Simulation summary

Compound; Symmetry; System; Theory; Remark; Result
HfVO4; I41md; -; PBEsol+U; -; net spin moment 0.17 μ_B/atom
orthorhombic TaNbN₂; #43; -; PET-OMat-S (machine-learned potential); -; volume per atom 11.0 Å³ per atom
MnPtNiGe; F-43m; -; DFT (PBEsol); -; lowest zone-center optical phonon frequency (negative if imaginary) 68.44 cm-1
tetragonal NbAs; #109; uniaxial [100] strain of -1.5%; PET-OMat-S+D3(BJ) (machine-learned potential); -; "strain energy Es 1.906 meV per atom; σ (uniaxial, tension positive) -2.441 GPa"
W2S3Se; -; sheet; r²SCAN+rVV10; -; theoretical lowest direct bandgap 1.846 eV
hexagonal WPtS₄; #187; (0001) plane strained biaxially by -1%; DFT (PBEsol); -; density of states N(E) averaged over approximately EF ± 0.2 eV 0.553 states/eV per atom
ZrS2; -; sheet, +1.5% biaxial strain in its plane; PET-OMat-S+D3(BJ) (machine-learned potential); -; lowest zone-center optical phonon frequency (negative if imaginary) 131.5 cm-1
TiMoTe4; P-6m2; -; DFT-LDA; doubtful: it includes the strain energy of another functional's geometry; E_f -0.40 eV per atom
tetragonal SrZnNF; #129; -; DFT (PBEsol); -; "elastic constant C33 157.4 GPa; elastic constant C44 13.46 GPa; Poisson's ratio (Voigt–Reuss–Hill average) 0.350; longitudinal wave velocity of the polycrystalline aggregate 4.745 km s⁻¹; polycrystalline transverse sound velocity 2.281 km s⁻¹; θD^el 317.4 K"
rhombohedral SnGe₄S₂Se₃; #160; -; PET-OMat-S (machine-learned potential); -; E_f -0.26 eV per atom
triclinic Hf₄SO₇; #1; uniaxial [010] strain of -1%; DFT-LDA; -; volume per atom 11.5 Å³ per atom
tetragonal HfBrCl; #129; -; DFT (PBEsol); -; density of states N(E) averaged over approximately EF ± 0.2 eV 1.199 states/eV per atom